Simulation summary

Compound, Symmetry, Case, Theory, Result
rhombohedral SrMgSe2, "R-3m, No. 166", "(11-20) facet, t_film = 10.3 Å", HISS, calculated energy gap 2.71 eV
rhombohedral Mg3CdZn2S6, "R3m, No. 160", "chlorine on the sulfur site (site 5 of 6), 1/18 substitution", DFT (r2SCAN), ΔE_sub 1.26 eV